Computed values

Within PBE+D3(BJ), PbSiC2 in I-42d is found to have a formation energy of 0.60 eV per atom.